{"formula": "baddeleyite-type HfO₂", "case": "S replacing O next to Sn replacing Hf (S(O)–Sn(Hf)), charge -1, spin 1/2, on the O site with 3 Hf at a mean 2.08 Å, about C1 symmetry, nucleus: Hf with 7 O at 2.06 to 2.20 Å, 3.88 Å from the atom with the most spin", "xc": "DD-PBE0 on HSE06 geometries", "remark": "this charge is never the stable one", "integrated spin magnetization in the atom's Voronoi volume [electrons]": 0.009}
{"formula": "4H-SiC", "sg": "P6₃mc", "case": "B replacing C next to Sc replacing Si (B(C)–Sc(Si)), 4H polytype, charge -1, spin 1/2, on the hexagonal site of C and the quasi-cubic site of Si, about Cs symmetry, nucleus: Si with 3 C at 1.88 to 1.89 Å and 1 B at 1.90 Å, 1.9 Å from the atom with the most spin, mean of 2 alike", "xc": "r2SCAN on HSE06 geometries", "integrated spin magnetization in the atom's Voronoi volume [electrons]": 0.007}